DFT results

At the r2SCAN+rVV10 level, TiI4 adsorbed on the clean W(110) surface (coverage 0.88 per nm², intact) (remark: this method missed its lab check; partly dissociated, with a bond stretched by over 18%; at best metastable, as a reacted form is lower in r2SCAN+rVV10) shows an electronic adsorption energy ΔE_ads, exothermic negative of -6.07 eV.